Calculated properties

crystal; space group; method; net spin moment [μ_B/atom]
TlKO₂; I4̄2d, #122; DFT-r2SCAN; 0.00